Relaxed structures from a DFT study of Cd on Zn's site at the Zn core of the 30° Shockley partial in ZnTe (F-43m)

They can include metastable forms and reference structures, such as a clean host or a free molecule. Learned potentials proposed many of the starting structures, and made any amorphous part.

Carriers that the clean core traps (288 Te and 288 Zn atoms, charge -2), relaxed in r2SCAN:
576
Lattice="23.1802 -21.2111 1.0321 21.8721 21.2111 -1.1864 0 0 17.2967" pbc="T T T"
Te 11.875 10.118 -0.568
Zn 14.384 10.995 -0.45
Zn 29.394 11.072 -0.528
Te 29.39 13.697 -0.489
Te 16.93 6.585 -0.391
Te 24.46 6.616 -0.358
Zn 19.427 7.471 -0.355
Zn 26.945 7.515 -0.425
Te 19.412 10.124 -0.38
Te 26.911 10.156 -0.435
Zn 21.91 11.016 -0.378
Te 14.414 13.657 -0.435
Zn 16.923 14.537 -0.355
Zn 24.42 14.566 -0.381
Zn 24.534 3.968 -0.279
Te 21.922 13.665 -0.347
Te 24.46 17.21 -0.304
Zn 19.499 18.092 -0.249
Zn 22.233 0.435 -0.084
Zn 14.734 0.345 -0.003
Zn 19.899 -3.096 0.104
Zn 27.425 -3.089 0.13
Te 17.425 -3.983 0.17
Te 32.604 -3.864 0.239
Te 15.007 -7.515 0.357
Zn 32.571 -6.538 0.356
Zn 12.473 -3.079 0.355
Zn 10.016 -6.628 0.592
Te 10 -4.021 0.645
Zn 33.224 0.724 0.562
Zn 35.173 -3.083 0.68
Te 40.168 -4.021 0.766
Zn 5.089 -3.086 0.814
Te 42.836 -0.462 0.92
Te 5.181 -0.438 0.934
Zn 40.365 0.438 0.978
Zn 2.736 0.461 1.037
Te 35.52 -0.488 1.108
Te 40.545 3.09 1.193
Zn 5.514 3.979 1.282
Zn 35.642 4.063 1.338
Te 35.676 6.692 1.412
Zn 8.106 7.476 1.483
Te 10.687 2.977 1.566
Te 33.192 3.215 1.583
Zn 30.662 7.588 1.603
Te 30.648 10.212 1.622
Zn 13.17 3.902 1.717
Te 13.151 6.576 1.671
Te 28.202 6.634 1.728
Te 15.649 10.118 1.724
Zn 25.66 11.038 1.734
Zn 28.155 14.586 1.688
Zn 28.278 3.985 1.761
Te 20.702 6.606 1.816
Zn 15.653 7.456 1.756
Zn 23.194 7.493 1.8
Te 23.167 10.14 1.781
Zn 18.151 11.001 1.779
Te 18.175 13.655 1.807
Te 25.661 13.679 1.769
Zn 20.677 14.549 1.821
Te 18.286 3.072 1.874
Te 25.802 3.088 1.886
Zn 20.771 3.955 1.893
Te 20.731 17.198 1.902
Zn 23.235 18.107 1.873
Te 31.115 -0.359 2.003
Zn 11.168 0.303 1.982
Te 23.495 -0.451 2.095
Zn 18.499 0.429 2.092
Zn 25.964 0.444 2.057
Te 16.05 -0.471 2.166
Te 26.153 -18.1 2.291
Zn 21.169 -17.217 2.322
Te 21.172 -3.978 2.275
Te 28.75 -3.947 2.31
Zn 16.167 -3.106 2.337
Zn 23.658 -3.095 2.255
Zn 31.24 -2.981 2.309
Te 21.248 -14.568 2.398
Te 28.754 -14.571 2.406
Zn 23.753 -13.679 2.378
Te 23.777 -11.026 2.398
Zn 18.777 -10.144 2.437
Zn 26.283 -10.144 2.414
Te 18.75 -7.504 2.413
Te 26.277 -7.489 2.374
Zn 21.237 -6.621 2.362
Zn 28.785 -6.604 2.418
Zn 16.292 -13.66 2.484
Te 31.302 -11.06 2.503
Te 16.288 -11.026 2.519
Te 33.822 -7.493 2.545
Zn 13.755 -6.647 2.534
Te 13.715 -4.029 2.486
Zn 33.807 -10.17 2.604
Zn 11.28 -10.146 2.683
Te 11.266 -7.524 2.727
Zn 36.347 -6.673 2.763
Te 36.411 -4.02 2.85
Zn 8.806 -3.098 2.85
Zn 38.934 -3.129 2.941
Te 6.304 -3.995 2.951
Te 8.859 -0.472 3.086
Zn 6.438 0.485 3.09
Zn 44.076 0.452 3.095
Te 39.171 -0.476 3.164
Te 1.485 -0.448 3.187
Zn 36.732 0.479 3.223
Te 6.775 3.114 3.448
Zn 39.341 4.001 3.375
Te 36.855 3.118 3.483
Zn 9.365 3.925 3.64
Zn 34.424 7.565 3.585
Zn 31.933 4.103 3.702
Te 9.351 6.595 3.67
Te 31.923 6.725 3.748
Zn 11.872 7.448 3.814
Te 11.879 10.128 3.758
Zn 29.393 11.074 3.796
Te 29.389 13.7 3.837
Te 14.506 3.052 3.935
Te 16.932 6.595 3.936
Zn 26.943 7.513 3.889
Te 19.412 10.128 3.945
Te 26.911 10.155 3.887
Zn 14.389 10.991 3.881
Zn 21.91 11.018 3.946
Te 14.42 13.652 3.9
Zn 24.421 14.568 3.942
Te 29.512 3.119 3.952
Zn 16.994 3.94 4.017
Zn 24.533 3.973 4.031
Te 24.458 6.618 3.963
Zn 19.429 7.476 3.97
Te 21.922 13.666 3.977
Zn 16.929 14.531 3.974
Te 24.46 17.211 4.018
Zn 29.728 0.477 4.075
Te 22.055 3.081 4.069
Zn 19.506 18.088 4.081
Te 27.26 -0.44 4.225
Zn 22.237 0.438 4.239
Te 12.353 -0.497 4.31
Te 19.773 -0.455 4.266
Zn 14.786 0.425 4.315
Te 24.946 -3.968 4.432
Zn 19.906 -3.097 4.428
Zn 27.446 -3.085 4.439
Te 22.402 -18.108 4.476
Zn 24.918 -17.213 4.461
Te 24.997 -14.559 4.537
Te 22.505 -7.497 4.528
Zn 25.003 -6.617 4.524
Te 17.435 -3.991 4.498
Te 17.52 -14.565 4.634
Zn 20.014 -13.677 4.569
Zn 27.516 -13.686 4.57
Te 20.026 -11.03 4.594
Te 27.541 -11.025 4.583
Zn 22.523 -10.146 4.559
Te 30.064 -7.486 4.6
Zn 17.491 -6.627 4.579
Te 32.582 -3.888 4.556
Zn 12.455 -3.106 4.637
Zn 15.034 -10.154 4.693
Zn 30.059 -10.16 4.657
Te 15.012 -7.526 4.686
Zn 32.571 -6.569 4.679
Te 12.537 -11.018 4.827
Zn 10.02 -6.645 4.912
Te 10.002 -4.031 4.983
Zn 35.12 -3.136 4.992
Te 40.173 -4.026 5.098
Zn 5.09 -3.087 5.133
Te 5.188 -0.439 5.243
Te 35.391 -0.46 5.342
Te 42.852 -0.466 5.261
Zn 40.394 0.446 5.332
Zn 10.045 0.305 5.408
Zn 2.74 0.463 5.356
Te 40.555 3.095 5.527
Zn 5.529 3.975 5.622
Zn 35.695 4.078 5.665
Te 35.673 6.698 5.736
Zn 33.177 0.729 5.821
Te 10.585 2.97 5.808
Zn 8.115 7.459 5.841
Te 33.181 3.287 5.898
Zn 30.665 7.578 5.918
Te 30.65 10.204 5.942
Te 13.126 6.524 5.997
Zn 28.145 14.582 6.015
Zn 13.134 3.821 6.051
Zn 28.25 4.004 6.099
Te 20.704 6.606 6.139
Te 28.198 6.644 6.053
Zn 15.628 7.43 6.085
Zn 23.193 7.493 6.123
Te 15.642 10.099 6.053
Te 23.165 10.139 6.105
Zn 18.145 10.99 6.106
Zn 25.657 11.034 6.056
Te 18.175 13.647 6.135
Te 25.655 13.673 6.092
Zn 20.678 14.543 6.148
Te 18.292 3.072 6.201
Te 25.79 3.089 6.207
Zn 20.774 3.958 6.215
Te 20.736 17.194 6.231
Zn 23.242 18.105 6.2
Te 23.51 -0.449 6.411
Te 30.96 -0.437 6.352
Zn 18.498 0.428 6.404
Zn 25.984 0.447 6.364
Te 16.05 -0.465 6.48
Te 26.162 -18.099 6.616
Te 21.178 -3.976 6.6
Te 28.742 -3.956 6.639
Zn 16.153 -3.106 6.646
Zn 23.665 -3.093 6.577
Zn 21.18 -17.213 6.652
Te 21.25 -14.565 6.723
Te 28.758 -14.574 6.738
Zn 23.754 -13.677 6.702
Te 23.776 -11.025 6.722
Zn 26.282 -10.146 6.737
Te 18.752 -7.504 6.74
Te 26.274 -7.491 6.698
Zn 21.241 -6.62 6.686
Zn 28.782 -6.618 6.743
Zn 31.261 -3.096 6.677
Zn 16.3 -13.659 6.81
Te 31.303 -11.07 6.838
Te 16.288 -11.027 6.845
Zn 18.779 -10.143 6.762
Zn 13.751 -6.632 6.848
Te 13.699 -4.014 6.801
Zn 33.806 -10.174 6.932
Te 33.821 -7.496 6.873
Zn 11.28 -10.145 7.006
Te 11.266 -7.523 7.054
Zn 36.343 -6.663 7.083
Te 36.394 -3.998 7.167
Zn 8.767 -3.06 7.154
Te 6.287 -4.005 7.275
Zn 38.927 -3.128 7.259
Zn 6.479 0.396 7.411
Zn 44.09 0.451 7.432
Te 8.873 -0.506 7.545
Te 39.097 -0.467 7.465
Te 1.499 -0.45 7.514
Zn 36.652 0.49 7.532
Zn 39.343 4.001 7.704
Te 6.761 3.061 7.784
Te 36.842 3.12 7.818
Zn 34.427 7.564 7.922
Zn 9.352 3.795 7.985
Te 9.361 6.515 8.011
Zn 31.899 4.111 8.085
Te 31.921 6.725 8.073
Zn 11.861 7.435 8.132
Te 11.875 10.118 8.08
Zn 29.393 11.072 8.116
Zn 26.936 7.52 8.218
Te 26.909 10.159 8.211
Zn 14.383 10.996 8.202
Te 14.411 13.662 8.222
Te 29.389 13.697 8.158
Te 14.491 3.012 8.263
Te 29.488 3.122 8.283
Zn 16.97 3.925 8.334
Te 16.93 6.584 8.258
Te 24.454 6.619 8.286
Zn 19.427 7.469 8.294
Te 19.413 10.122 8.27
Zn 21.911 11.014 8.272
Te 21.924 13.662 8.302
Zn 16.923 14.537 8.295
Zn 24.423 14.564 8.267
Te 24.464 17.207 8.346
Te 22.048 3.08 8.391
Zn 24.523 3.975 8.359
Zn 19.498 18.092 8.4
Te 12.337 -0.551 8.507
Zn 22.224 0.436 8.548
Zn 29.682 0.496 8.496
Te 19.76 -0.455 8.584
Te 27.236 -0.449 8.554
Zn 14.733 0.345 8.646
Zn 19.898 -3.098 8.749
Te 22.406 -18.108 8.804
Zn 24.921 -17.213 8.783
Te 17.424 -3.985 8.816
Te 24.943 -3.972 8.757
Zn 27.443 -3.097 8.778
Te 24.995 -14.559 8.86
Zn 20.012 -13.679 8.895
Zn 27.511 -13.683 8.893
Te 20.024 -11.033 8.919
Te 27.538 -11.023 8.907
Zn 22.522 -10.149 8.885
Te 22.504 -7.501 8.853
Te 30.059 -7.483 8.928
Zn 17.485 -6.622 8.902
Zn 25.002 -6.623 8.851
Te 32.584 -3.905 8.911
Te 17.516 -14.567 8.962
Zn 30.053 -10.153 8.978
Zn 15.032 -10.149 9.016
Te 15.005 -7.52 9.004
Zn 32.571 -6.589 9.014
Zn 12.473 -3.08 9.004
Te 12.536 -11.02 9.15
Zn 10.016 -6.629 9.24
Te 10 -4.022 9.293
Zn 35.124 -3.122 9.331
Te 40.163 -4.019 9.417
Zn 5.092 -3.086 9.463
Te 42.814 -0.46 9.572
Te 5.187 -0.438 9.584
Te 35.37 -0.451 9.682
Zn 40.342 0.445 9.651
Zn 2.743 0.461 9.689
Te 40.543 3.093 9.855
Zn 5.516 3.978 9.931
Zn 35.683 4.073 10.019
Te 35.667 6.695 10.07
Zn 8.107 7.474 10.131
Zn 33.16 0.729 10.22
Te 10.688 2.977 10.214
Te 33.168 3.289 10.244
Te 13.151 6.576 10.32
Zn 30.657 7.583 10.251
Te 30.647 10.207 10.263
Zn 28.155 14.586 10.336
Zn 13.171 3.902 10.367
Te 28.191 6.647 10.376
Zn 15.653 7.456 10.406
Te 15.65 10.118 10.373
Te 23.167 10.138 10.431
Zn 18.153 11 10.427
Zn 25.66 11.036 10.385
Te 25.662 13.677 10.418
Te 18.287 3.07 10.523
Te 25.776 3.088 10.528
Zn 20.772 3.953 10.543
Zn 28.233 4.01 10.451
Te 20.703 6.603 10.465
Zn 23.194 7.491 10.452
Te 18.176 13.654 10.454
Zn 20.679 14.547 10.469
Te 20.733 17.196 10.548
Zn 23.237 18.106 10.52
Zn 11.17 0.303 10.631
Te 23.476 -0.457 10.724
Te 30.94 -0.445 10.689
Zn 18.499 0.427 10.738
Zn 25.936 0.445 10.685
Te 16.05 -0.472 10.813
Te 26.156 -18.1 10.941
Te 21.168 -3.982 10.92
Zn 23.653 -3.1 10.901
Zn 21.173 -17.216 10.976
Te 21.246 -14.568 11.049
Zn 23.751 -13.681 11.028
Te 23.774 -11.029 11.048
Te 26.27 -7.496 11.025
Zn 21.235 -6.625 11.01
Te 28.733 -3.962 10.974
Zn 16.166 -3.108 10.984
Zn 31.253 -3.108 11.035
Te 28.754 -14.572 11.055
Zn 16.293 -13.66 11.141
Zn 26.28 -10.151 11.065
Zn 18.774 -10.146 11.086
Te 18.747 -7.507 11.061
Zn 28.779 -6.624 11.078
Te 13.715 -4.031 11.133
Te 31.302 -11.062 11.152
Te 16.283 -11.028 11.168
Te 33.822 -7.501 11.204
Zn 13.754 -6.65 11.182
Zn 11.28 -10.151 11.333
Zn 33.809 -10.178 11.256
Te 11.265 -7.529 11.374
Zn 36.339 -6.647 11.411
Te 36.383 -3.984 11.506
Zn 8.807 -3.099 11.499
Te 6.305 -3.995 11.6
Zn 38.917 -3.121 11.585
Te 8.861 -0.473 11.736
Zn 6.442 0.485 11.74
Zn 44.076 0.451 11.74
Te 39.073 -0.464 11.793
Te 1.484 -0.449 11.832
Zn 36.608 0.468 11.957
Zn 39.319 3.997 12.033
Te 6.777 3.114 12.097
Te 36.827 3.116 12.163
Zn 9.367 3.926 12.289
Te 9.352 6.596 12.319
Zn 34.416 7.561 12.261
Te 31.909 6.734 12.395
Te 11.88 10.128 12.41
Zn 29.393 11.073 12.442
Zn 31.895 4.117 12.456
Zn 11.873 7.448 12.463
Te 26.911 10.155 12.538
Zn 14.388 11 12.526
Te 14.416 13.662 12.54
Te 29.389 13.698 12.483
Te 14.508 3.051 12.584
Te 29.476 3.121 12.602
Te 16.934 6.594 12.585
Te 24.458 6.615 12.614
Zn 19.431 7.475 12.621
Zn 26.941 7.513 12.555
Te 19.414 10.127 12.594
Zn 21.912 11.017 12.596
Te 21.923 13.665 12.625
Zn 16.927 14.538 12.617
Zn 24.421 14.567 12.591
Te 22.053 3.078 12.72
Zn 16.997 3.939 12.667
Zn 24.532 3.969 12.697
Te 24.46 17.21 12.666
Zn 19.5 18.091 12.721
Zn 29.613 0.489 12.805
Te 19.771 -0.457 12.912
Te 27.171 -0.455 12.858
Zn 22.235 0.435 12.885
Te 12.356 -0.497 12.959
Zn 14.789 0.424 12.965
Te 22.403 -18.109 13.127
Zn 24.919 -17.213 13.11
Te 17.433 -3.993 13.146
Te 24.926 -3.98 13.08
Zn 19.904 -3.1 13.076
Zn 27.423 -3.096 13.109
Te 24.996 -14.561 13.186
Zn 20.005 -13.682 13.22
Zn 27.516 -13.69 13.219
Te 20.019 -11.035 13.243
Te 27.539 -11.029 13.233
Zn 22.516 -10.153 13.209
Te 22.495 -7.505 13.177
Zn 17.489 -6.629 13.228
Zn 24.992 -6.628 13.176
Te 32.597 -3.899 13.24
Te 17.51 -14.569 13.289
Zn 15.03 -10.156 13.346
Zn 30.057 -10.165 13.307
Te 15.01 -7.528 13.334
Te 30.061 -7.494 13.255
Zn 32.568 -6.571 13.338
Zn 12.456 -3.106 13.285
Te 12.534 -11.021 13.478
Zn 10.021 -6.646 13.56
Te 10.003 -4.031 13.631
Te 40.169 -4.021 13.734
Zn 35.14 -3.009 13.672
Zn 5.091 -3.088 13.781
Te 42.833 -0.463 13.888
Te 5.188 -0.44 13.891
Te 35.216 -0.383 14.033
Zn 40.366 0.441 13.952
Zn 2.741 0.462 14.001
Zn 10.047 0.304 14.057
Te 40.542 3.091 14.173
Zn 5.53 3.975 14.271
Zn 35.606 4.055 14.36
Te 35.663 6.686 14.398
Te 10.585 2.969 14.457
Te 33.137 3.232 14.545
Zn 8.115 7.46 14.49
Te 13.126 6.524 14.645
Zn 30.659 7.586 14.58
Te 30.648 10.211 14.589
Zn 13.135 3.821 14.7
Te 28.199 6.633 14.707
Zn 15.628 7.432 14.731
Te 15.641 10.102 14.696
Zn 25.658 11.033 14.709
Te 25.655 13.673 14.741
Zn 28.146 14.58 14.663
Zn 28.27 3.985 14.805
Te 20.706 6.604 14.789
Zn 23.197 7.491 14.777
Te 23.166 10.137 14.755
Zn 18.144 10.993 14.752
Te 18.172 13.65 14.779
Zn 20.675 14.546 14.794
Zn 23.238 18.106 14.845
Te 30.827 -0.464 14.924
Te 18.295 3.071 14.852
Te 25.795 3.085 14.865
Zn 20.778 3.955 14.87
Te 20.732 17.197 14.873
Zn 25.964 0.441 15.036
Te 16.055 -0.465 15.13
Te 23.492 -0.454 15.065
Zn 18.505 0.426 15.057
Te 21.169 -3.981 15.249
Zn 23.654 -3.098 15.23
Te 26.163 -18.1 15.264
Zn 21.166 -17.217 15.298
Te 26.26 -7.505 15.347
Zn 21.235 -6.624 15.336
Te 28.711 -3.983 15.293
Zn 16.155 -3.105 15.295
Zn 31.208 -3.058 15.315
Te 21.244 -14.57 15.371
Te 28.759 -14.575 15.387
Zn 23.748 -13.684 15.35
Te 23.769 -11.033 15.371
Zn 26.274 -10.156 15.387
Zn 18.773 -10.147 15.413
Te 18.747 -7.508 15.389
Zn 28.764 -6.63 15.396
Te 13.7 -4.013 15.449
Zn 16.282 -13.666 15.468
Te 31.304 -11.07 15.488
Te 16.284 -11.031 15.495
Te 33.823 -7.493 15.527
Zn 13.751 -6.63 15.497
Zn 33.117 0.725 15.502
Zn 33.806 -10.168 15.583
Zn 11.279 -10.143 15.658
Te 11.266 -7.521 15.703
Zn 36.343 -6.646 15.725
Te 36.407 -3.993 15.805
Zn 8.767 -3.061 15.803
Te 6.287 -4.007 15.924
Zn 38.932 -3.117 15.904
Te 39.13 -0.47 16.094
Zn 6.478 0.396 16.059
Zn 44.081 0.45 16.063
Te 8.872 -0.506 16.193
Te 1.493 -0.449 16.154
Zn 36.64 0.387 16.176
Zn 39.294 3.982 16.349
Te 6.761 3.061 16.433
Te 36.822 3.068 16.463
Zn 9.351 3.795 16.633
Zn 34.415 7.572 16.575
Zn 31.982 4.134 16.746
Te 9.361 6.516 16.66
Te 31.913 6.752 16.727
Zn 11.86 7.436 16.78
Te 14.492 3.012 16.911
Te 29.549 3.083 16.932
Te 22.055 3.079 17.046
Zn 16.97 3.926 16.982
Zn 29.704 0.405 17.148
Te 12.338 -0.55 17.155
Te 19.766 -0.454 17.24
Te 27.214 -0.449 17.218
Te 22.403 -18.109 17.446
Zn 24.918 -17.213 17.429
Te 24.93 -3.979 17.407
Te 24.995 -14.56 17.508
Zn 20.003 -13.687 17.543
Zn 27.511 -13.681 17.541
Zn 22.517 -10.153 17.534
Te 22.498 -7.506 17.502
Zn 24.995 -6.627 17.5
Te 17.511 -14.58 17.609
Te 20.021 -11.039 17.567
Te 27.54 -11.021 17.555
Zn 30.056 -10.144 17.626
Te 30.066 -7.476 17.573
Zn 17.487 -6.62 17.552
Zn 15.032 -10.144 17.666
Te 12.538 -11.011 17.801
